Computed values

r²SCAN run on C dangling bond (backed by three Si, a C adatom over a second-layer C) near the interface of nitrided SiO2 on the polar faces of 4H-SiC, 0.5 Å into the amorphous SiO2 from interface 1, the Si face, (0001), of 4H-SiC against nitrided SiO2, total charge +1, reaction: C-H + H in a bond of the channel → bare C + H2 (remark: one path at one site in one model; the bonds that change differ from those named; an end point may not be fully relaxed; the same calculation in HSE06 missed its lab check) finished: energy of the initial state relative to the neutral dangling bond alone, H2 in the gas and a hole at the valence edge of 4H-SiC = -1.90 eV